Simulation summary

The band of the Si-O stretch of OH bonded to Si (mixed with the bend of OH bonded to Si; motion of the slab's own bonds; the higher in wavenumber of 2 such; 2 modes per cell) at the reacting site after the step O-SiMe3* + AlMe2(OiPr) → O-AlMe(OiPr)* + SiMe4 (earlier: SiMe3(NMe2) binds at O-H and loses NMe2 as HNMe2) on Q³ α-cristobalite SiO<sub>2</sub>(101) surface (4.9 SiOH nm⁻²) (cell area 1.6 nm²) was studied in rev-vdW-DF2 (remark: not checked against measurements; the product may have lower forms), where its out-of-plane IR intensity per cell equals 86 km/mol.